Q: What does r2SCAN give for an O atom (bonded to 2 In and 1 Ga; 2.77 Å from the defect) at an O vacancy holding one H (charge +1; as H on metal; the missing O was bonded to 3 In; nearest metals In at 2.0 Å, In at 2.1 Å, In at 2.3 Å, Zn at 3.1 Å and In at 3.1 Å) in amorphous InGaZnO4 (remark: not checked against measurements; a learned potential made the glass; without the cell's charged background, about 0.2 eV higher per unit of positive charge; with the core hole its sign may differ)?
A: The initial-state ΔBE(O 1s) vs. the O mean in the defect-free film is -0.22 eV and the O 1s BE shift (initial state only, same atom, defective minus pristine) is -0.03 eV.